Computed values

Compound	Space group	Method	Bulk modulus [GPa]
Nb₈Ni₃Pt	C2/m, no. 12	DFT (PBEsol)	205